First-principles data

Calculations on pre-perovskite PbTiO3 (I4/m, tetragonal) (at 5 GPa) with PBEsol yield an orientationally averaged effective hole mass (harmonic average) of 1.101 m_e. With GW (G0W0@PBEsol), we obtain for Ag2PbSiO4 (I-4, tetragonal) (at 16 GPa) a calculated Eg^dir of 2.082 eV. With HSE06+D3(BJ), we obtain for Mo2SnS6 (P3m1, trigonal) a calculated Eg^dir of 1.635 eV. With HISS, we obtain for C12H24N2S2 (P-1, triclinic) (at 4.5 GPa) (remark: doubtful) an orientationally averaged effective hole mass (harmonic average) of 3.068 m_e.